DFT results

La2AcS3 in No. 71 was studied in r²SCAN+rVV10, where its DOS(EF) (with SOC) equals 0.56 per eV per atom.